DFT results

compound; space group; functional; bulk modulus [GPa]
CrP3O9; C2/c; r2SCAN+U; 74
Y2IrAu3Al4; P-4m2; r2SCAN; 118
AgS₂; Pa-3, cubic; r2SCAN; 65
Rb3PdH5; P4/mbm; r2SCAN; 16
FeZr₅Sb₃; P6₃/mcm, hexagonal; r2SCAN; 120
Fe₃ZrB₂; P6/mmm, hexagonal; r2SCAN; 188
Sc3RhAl2; P4/mmm; r2SCAN; 98
Ta₄ScS₈; P6₃/mmc, hexagonal; r2SCAN; 86
thortveitite (Sc2Si2O7); C2/m; r2SCAN; 173
Ta₂Al₂Sr₄Li₂ON₈; P2₁/c, monoclinic; r2SCAN; 88
BaCuBi; P63/mmc; r2SCAN+rVV10; 45
Sn₂MnLa₆S₁₄; P3, trigonal; r2SCAN; 59
La3Ru4Sn13; Pm-3n; r2SCAN; 92
ZnPt₂Fe; Pmmm, orthorhombic; r2SCAN; 208
Pt₄La₃Si₄; Immm, orthorhombic; r2SCAN; 126
Sr2CaP2; Ibam; r2SCAN+rVV10; 42